Simulation summary

Compound  Space group  Case  Functional  Result
MnFeSnF$_{6}$  C2  -  PBEsol  net spin moment 1.00 Bohr magnetons per atom
FeIr$_{4}$Al$_{3}$  P4/mmm  neutral Al vacancy (site 2 of 3), 32-atom cell, from the pure elements  r2SCAN  defect formation enthalpy ΔH$_{f}$ 2.41 eV
Sc$_{2}$RhGeSi  C2/m  (001) surface plane, 8.4 Å film  r2SCAN  density of electronic states g(E) within roughly 0.2 eV on either side of the Fermi level 0.458 states/eV per atom
Sc2CF2  P-3m1  sheet, 4 layers  r2SCAN+D3(BJ)  cleavage energy 0.55 J m-2